Simulation summary

Within HSE06, the (101) surface of Ag₂Cu₇ [I4/mmm, No. 139] (film thickness 10.9 Å) is found to have a work function of 4.2 eV.